Calculations on Ir3Rh3Pt2Al8 in Fmm2 (Fmm2-ordered, unlike-pair fraction 43%) with MS1 (remark: doubtful: it includes the strain energy of another functional's geometry) yield an energy relative to the Fmm2 order with 57% unlike pairs of -2.006 meV/atom.